Simulation summary

crystal  space group  system  theory  remark  result
hexagonal Ni₇Ti  P6̄m2  -  PBEsol  doubtful  density of states N(E) averaged over approximately E_F ± 0.2 eV 1.501 states/eV per atom
orthorhombic CPb₂Sn  Ama2  +1.5% (001) biaxial strain  r2SCAN  -  density of states N(E) averaged over approximately E_F ± 0.2 eV 0.304 states/eV per atom; E_strain 3.154 meV per atom; half-trace of the in-plane stress tensor (compression negative) 1.329 GPa
cubic LiPtSn  F4̄3m  -  AM05  -  density of states N(E) averaged over approximately E_F ± 0.2 eV 0.463 states/eV per atom; mean Fermi speed 8.410 10⁵ m/s
fluorite-type PtAl2  Fm-3m  +2% uniaxial strain along [111], other dimensions held  BEEF-vdW  -  density of states N(E) averaged over approximately E_F ± 0.2 eV 0.406 states/eV per atom; mean Fermi speed 9.812 10⁵ m/s; E_strain 4.299 meV per atom; applied uniaxial stress (σ > 0 for tension) 3.636 GPa
CoNiAgCu  Pmm2  -  LDA  -  density of states N(E) averaged over approximately E_F ± 0.2 eV 1.226 states/eV per atom; mean Fermi speed 2.309 10⁵ m/s; spin polarization P close to the Fermi level -69.81 %; maximum atom-resolved spin moment 1.612 Bohr magnetons
tetragonal BPt₃Sr  P4mm  -  SCAN  -  density of states N(E) averaged over approximately E_F ± 0.2 eV 0.352 states/eV per atom
orthorhombic ordered In₂Se₀.₅S₀.₅  Amm2  under biaxial strain of +1.5% in the (001) plane, other dimensions fixed  r²SCAN+SOC  -  density of states N(E) averaged over approximately E_F ± 0.2 eV 0.210 states/eV per atom
monoclinic BiNb₂Ni  P2₁/m  -  r²SCAN+SOC  -  density of states N(E) averaged over approximately E_F ± 0.2 eV 0.823 states/eV per atom
MnFe2PdCo2  P4mm  -  r2SCAN  -  density of states N(E) averaged over approximately E_F ± 0.2 eV 0.481 states/eV per atom; spin polarization P close to the Fermi level -45.58 %; G_VRH 84.32 GPa; Young's modulus (Voigt–Reuss–Hill average) 217.5 GPa; C11 243.9 GPa; C12 131.4 GPa
rhombohedral LuMg₂O₆W  R3  -  WC  -  density of states N(E) averaged over approximately E_F ± 0.2 eV 0.762 states/eV per atom
In3AlP4  R-3m  -1.5% uniaxial strain along [0001]  r2SCAN  -  density of states N(E) averaged over approximately E_F ± 0.2 eV 0.440 states/eV per atom; E_strain 1.543 meV per atom; applied uniaxial stress (σ > 0 for tension) -1.393 GPa
ZnSnGePAs  P1  -2% biaxial strain in the (001) plane  PBEsol  -  density of states N(E) averaged over approximately E_F ± 0.2 eV 0.075 states/eV per atom; E_strain 7.272 meV per atom; half-trace of the in-plane stress tensor (compression negative) -2.753 GPa
orthorhombic Pd₂V  Immm  +1% (010) biaxial strain  HSE06  -  density of states N(E) averaged over approximately E_F ± 0.2 eV 0.650 states/eV per atom; mean Fermi speed 5.190 10⁵ m/s; E_strain 1.287 meV per atom; half-trace of the in-plane stress tensor (compression negative) 1.538 GPa
orthorhombic Nb₂Ta  Cmmm  -  LDA  -  density of states N(E) averaged over approximately E_F ± 0.2 eV 1.488 states/eV per atom
CaMgPd2Si2  P-3m1  -  PBEsol+SOC  -  density of states N(E) averaged over approximately E_F ± 0.2 eV 0.418 states/eV per atom
tetragonal PdTa  P4/nmm  -  vdW-DF3-opt1  -  density of states N(E) averaged over approximately E_F ± 0.2 eV 0.597 states/eV per atom; mean Fermi speed 4.574 10⁵ m/s
tetragonal HfN₂W₃  P4mm  -  PBEsol  -  density of states N(E) averaged over approximately E_F ± 0.2 eV 0.324 states/eV per atom; G_VRH 167.5 GPa; Young's modulus (Voigt–Reuss–Hill average) 428.6 GPa; C11 532.3 GPa; C12 246.5 GPa; C13 197.8 GPa
Al5N3As2  R3m  -  SG4  -  density of states N(E) averaged over approximately E_F ± 0.2 eV 0.168 states/eV per atom
tetragonal Au₄Ti  I4/m  uniaxially strained by +1.5% along [100], zero transverse strain  MS-B86bl  -  density of states N(E) averaged over approximately E_F ± 0.2 eV 0.596 states/eV per atom
hexagonal CCrWZr  P6̄m2  cell parameters taken from ZrTaCrC  TPSS  -  density of states N(E) averaged over approximately E_F ± 0.2 eV 1.109 states/eV per atom
cubic CCu₆Hf₂  Fm3̄m  -  LDA  -  density of states N(E) averaged over approximately E_F ± 0.2 eV 0.825 states/eV per atom
tetragonal Ni₂PdTa₃  P4/mmm  -  optB88-vdW  doubtful  density of states N(E) averaged over approximately E_F ± 0.2 eV 0.961 states/eV per atom
orthorhombic Ni₅Si  Cmmm  +1.6% (001) biaxial strain  OFR2  -  density of states N(E) averaged over approximately E_F ± 0.2 eV 0.998 states/eV per atom; spin polarization P close to the Fermi level -40.01 %; maximum atom-resolved spin moment 0.290 Bohr magnetons
Nb2Mn3Co  R-3m  -  LDA  -  density of states N(E) averaged over approximately E_F ± 0.2 eV 1.082 states/eV per atom
tetragonal OY₂  I4₁/amd  -  LDA  -  density of states N(E) averaged over approximately E_F ± 0.2 eV 0.711 states/eV per atom
Cu2GeP2  I-42d  on the lattice of Cu2SiP2  rSCAN  -  density of states N(E) averaged over approximately E_F ± 0.2 eV 0.037 states/eV per atom
cubic H₂Np  Fm3̄m  -  r2SCAN  not the ground state; doubtful: the cell's symmetry or starting geometry may have kept it from a lower structure  density of states N(E) averaged over approximately E_F ± 0.2 eV 0.876 states/eV per atom; mean Fermi speed 1.767 10⁵ m/s; spin polarization P close to the Fermi level 64.37 %
tetragonal Co₅NbV₄  P4/mmm  -  BEEF-vdW  -  density of states N(E) averaged over approximately E_F ± 0.2 eV 1.262 states/eV per atom
Ba4Pd  Pm-3m  on the lattice of Ba4Ni  r2SCAN  -  density of states N(E) averaged over approximately E_F ± 0.2 eV 0.789 states/eV per atom; G_VRH 8.89 GPa; Young's modulus (Voigt–Reuss–Hill average) 22.76 GPa; C11 30.42 GPa; C12 10.67 GPa; C44 8.29 GPa
quaternary Heusler CoCrFeGe  F4̄3m  -  TM  -  density of states N(E) averaged over approximately E_F ± 0.2 eV 0.579 states/eV per atom; mean Fermi speed 1.704 10⁵ m/s; spin polarization P close to the Fermi level 96.74 %; maximum atom-resolved spin moment 1.728 Bohr magnetons
hexagonal Hf₂S  P6₃/mmc  -  r²SCAN-L  -  density of states N(E) averaged over approximately E_F ± 0.2 eV 0.448 states/eV per atom
trigonal Cr₂Fe  P3̄m1  -  AM05  -  density of states N(E) averaged over approximately E_F ± 0.2 eV 1.038 states/eV per atom; mean Fermi speed 3.205 10⁵ m/s; spin polarization P close to the Fermi level 36.56 %; maximum atom-resolved spin moment 1.761 Bohr magnetons